Simulation summary

Q: What does HSE06 hybrid DFT give for an O vacancy with added NH near the interface of amorphous SiO2 on amorphous InGaZnO4 (5.6 Å into the amorphous SiO2 from interface 1) (remark: one site in one model; this method missed its lab check)?
A: The (+2/+1) charge transition level above the VBM of amorphous InGaZnO4 is 0.84 eV and the (+1/0) charge transition level above the VBM of amorphous InGaZnO4 is 1.34 eV.

Q: What does HISS give for an O vacancy whose neighbors include 2 N in place of 2 O, near the interface of a-Al2O3 on a-InGaZnO4 (a-Al2O3 side of interface 1, d = 1.2 Å) (remark: one site in one model; a metastable level in HSE06; includes a wider rearrangement of the stack; an unsure charge correction; the same calculation in HSE06 missed its lab check)?
A: The (+2/+1) charge transition level above the VBM of amorphous InGaZnO4 is 2.16 eV.

Q: What does HSE06 hybrid DFT give for an O vacancy near the interface of amorphous HfO2 on amorphous InGaZnO4 (1.8 Å into the amorphous HfO2 from interface 1, at a site bonded to 3 Hf) (remark: one site in one model; one charge is only metastable; a charge may be bound only by the small cell; a lower structure may be missing; this method missed its lab check)?
A: The (+2/0) charge transition level above the VBM of amorphous InGaZnO4 is 4.01 eV, the trap level (+2/0) below EC of a-InGaZnO4 is -1.39 eV, the (+2/0) charge transition level above the VBM of amorphous HfO2 is 3.70 eV and the trap level (+2/0) below EC of a-HfO2 is 1.85 eV.